DFT results

SnNbO4(100) slab (Cm, monoclinic) by r²SCAN (remark: perhaps lowered by a distortion) -> specific surface energy 0.67 J/m²